At the DFT (r2SCAN) level, La2Cr2B3 (Cm) shows a net spin moment of 0.00 μB per atom.
At the r2SCAN+U level, FeCuTmBaO5 (P4mm) (remark: 4f moments left out) shows a net spin moment of 0.00 μB per atom.
At the DFT (r2SCAN) level, CuTiSr (Imma) shows a net spin moment of 0.00 μB per atom.
According to DFT (r2SCAN), GaCoMn2Sc2 (C2/m) has a net spin moment of 1.08 μB per atom.